Calculated properties

With transition-state theory on rev-vdW-DF2//r2SCAN+rVV10 (no better than guessing on published processes), we obtain for the initial uptake of tricarbonyl(trimethylenemethane)ruthenium after the inhibitor ethanol (100 Pa; a layer with a one-molecule gap in each cell wherever it stays) on model Cu native oxide (Cu2O(100), [μ-OH] = 5.6 nm⁻²) vs. a-SiO2 ([OH] = 4.1 nm⁻²) (under 10 Pa of precursor) (remark: this method missed its lab check on sticking probabilities; first steps on ideal surfaces, not a film's selectivity; one patch of a glass that a learned potential made; the limits are for a further step that takes 1 s or no time; the reference surface relaxed to a lower form; the slab has a lower form; this approach missed its lab check on selectivity; uptake on oxidised Cu may be too low) a lower limit of log10 of the uptake rate on oxidised Cu over that on SiO2 (150 °C) of -22.3, a lower limit of log10 of the uptake rate on oxidised Cu over that on SiO2 (250 °C) of -18.2, a lower limit of log10 of the uptake rate on oxidised Cu over that on SiO2 (350 °C) of -15.2, a upper limit of log10 of the uptake rate on oxidised Cu over that on SiO2 (150 °C) of -16.1, a upper limit of log10 of the uptake rate on oxidised Cu over that on SiO2 (250 °C) of -10.7 and a upper limit of log10 of the uptake rate on oxidised Cu over that on SiO2 (350 °C) of -6.8.